Sr4LaTe5 in I4/mmm was studied in r2SCAN+rVV10, where its bulk modulus equals 41 GPa.
SrAlO(BO3) in Cccm was studied in r2SCAN, where its computed band gap equals 5.17 eV.